When orthorhombic SnGeSi<sub>6</sub>O<sub>16</sub> (space group Immm) is calculated with DFT-PBE (remark: doubtful: it includes the strain energy of another functional's geometry), the energy of mixing from GeSi3O8 and SnSi3O8 in the Cmmm structure is 5.898 meV/atom.